{"compound": "bare Mo(110)", "system": "HfCl4 adsorbed on a full inhibitor layer of acetylacetone (enol) (bound by Hacac → C5H7O2* + ½ H2; 3.3 per nm²), 1.54 nm² cell", "method": "r2SCAN+rVV10", "minimum interatomic distance between Hf of the adsorbed molecule and H of the inhibitor layer [Å]": 2.56, "elevation of the precursor's Hf above the highest non-hydrogen atom of the undisturbed layer [Å]": 2.5, "q_Bader of the adsorbed molecule [e]": -0.03}